monoclinic Co<sub>10</sub>Fe<sub>3</sub>Mn in Pm
functional: HSE
remark: doubtful: it includes the strain energy of another functional's geometry
mixing energy relative to Mn<sub>2</sub>Co<sub>5</sub> and Fe<sub>2</sub>Co<sub>5</sub> in the R-3m structure: -8.445 meV atom⁻¹